Calculations on Sb_Zn in Rb3ZnH5 in I4/mcm, no. 140 (1 out of 4) with AM05 yield a net spin moment of the cell of 1.002 μB and a largest spin moment on one atom of 0.192 μB.

Calculations on N substituting for C in Sc2RuAgC in P4/mmm (1 in 6) with HSEsol yield a density of states within about 0.4 eV of the Fermi level of 0.385 states/eV per atom.

With PBEsol, we obtain for Au_Pd^0 in Pd4AuIn3 in P4/mmm, no. 123 (32-atom cell, chemical potentials of the pure elements) a formation energy of 0.75 eV.

With HSE06, we obtain for Ga_Ge (site 4 of 6) in ordered Ge0.75Si0.25 in P2_1/m, no. 11 (1 out of 24) (remark: doubtful: it includes the strain energy of another functional's geometry) a substitution energy of 0.47 eV.

With HISS, we obtain for the (11-20) surface of Y2Cu2GeSn in P3m1 (6.5 Å film) a density of states within about 0.2 eV of the Fermi level of 0.318 states/eV per atom.

With r²SCAN+D3(BJ), we obtain for a 2D slab of HfZr2S6 in R-3, no. 148 (2-layer-thick film) an electron affinity of 5.25 eV.

With HSE03, we obtain for Ca2Ru3O8 in C2/m, no. 12 a magnetic moment of 0.31 μB per atom.

Calculations on ordered ZnSe0.75Te0.25 in I-42m, no. 121 with r²SCAN-L yield an electron effective mass of 0.12 electron masses.

With LDA, we obtain for La8AgGa2 in P-1, no. 2 a density of states within about 0.4 eV of the Fermi level of 1.052 states/eV per atom.

With r2SCAN, we obtain for a (110) slab of ordered In0.5Al0.5Bi in I-42d, no. 122 (t_film = 7.0 Å) an electron affinity of 4.27 eV.

With LDA, we obtain for a (110) slab of Y4HfN5 in I4/m, no. 87 (t_film = 5.3 Å) a density of states within about 0.2 eV of the Fermi level of 0.448 states/eV per atom.

Calculations on a (100) slab of Zr6B2CS3 in C2/m, no. 12 (t_film = 22.5 Å) with r²SCAN+SOC yield a density of states within about 0.2 eV of the Fermi level of 0.308 states/eV per atom.

Calculations on a (10-10) slab of Nb2W3Mo4 in P-3m1, no. 164 (t_film = 7.7 Å) with r²SCAN+SOC yield a work function of 4.05 eV.

With WC, we obtain for the (100) surface of Cu2CdSiS4 in I-42m (13.5 Å film) an ionization energy of 5.92 eV.

Calculations on Al2Se3 in Imm2, no. 44 with GLLB-SC yield a theoretical band gap of 3.17 eV. In the lab, Al2Se3 (wurtzite, P63mc) shows a band gap of 3.1 eV (298 K).

With mTASK, we obtain for CaMgIn in P4/nmm, no. 129 a density of states within about 0.4 eV of the Fermi level of 0.396 states/eV per atom.

Calculations on V_Ag^0 in ordered Mg2.5Zn0.5Ag in Pbam, no. 55 (32-atom cell, chemical potentials of the pure elements) with HSE06 (remark: doubtful: it includes the strain energy of another functional's geometry) yield a formation energy of 0.77 eV.

Calculations on Sb substituting for Cd (site 2 of 2) in Cd2HgZn3Se6 in P3m1 (25% Sb) with mBEEF (remark: doubtful) yield a net spin moment of the cell of 0.494 μB and a largest spin moment on one atom of 0.102 μB.

Calculations on W_Nb (7-fold site) in Nb5Te4 in I4/m, no. 87 (1 out of 15) with rMS-RPBEl yield a density of states within about 0.4 eV of the Fermi level of 0.610 states/eV per atom.

Calculations on Cu substituting for Pt (site 2 of 4) in Zr2Pt9Sn in P4/mmm (1 in 18) with BEEF-vdW (remark: doubtful: it includes the strain energy of another functional's geometry) yield a substitution energy of 1.06 eV.

With HSE06, we obtain for Pt5Pd2Zn in C2/m, no. 12 a density of states within about 0.4 eV of the Fermi level of 0.698 states/eV per atom.

With HSE06, we obtain for Lu_Hf in Hf2Ge in I4/mcm, no. 140 (1 out of 16) a density of states within about 0.4 eV of the Fermi level of 0.353 states/eV per atom.

Calculations on a (101) slab of V2MnRu3 in P4/mmm, no. 123 (t_film = 5.7 Å) with PBEsol+DMFT (remark: not the ground state) yield a largest lasting moment of a d shell in the paramagnet of 3.893 μB and a largest instantaneous moment of a d shell of 3.999 μB.

With SOGGA, we obtain for Co2AgAl2 in R3m a density of states within about 0.4 eV of the Fermi level of 0.891 states/eV per atom, a spin polarisation near the Fermi level of -42.45 % and a largest spin moment on one atom of 1.221 μB.